Calculations on F_i in 4H-SiC (polytype 4H, total charge Q = -1, local symmetry C_3v) with PBEsol at r²SCAN's lattice (remark: further local modes may be missing) yield an average distance between the defect F atom and 3 neighboring Si atoms of 1.877 Å.